Simulation summary

SnHgAg2STe3 (space group Cm), (010) biaxial strain, ε = +1.6%
functional: r²SCAN
strain normal to the (010) plane: -1.429 %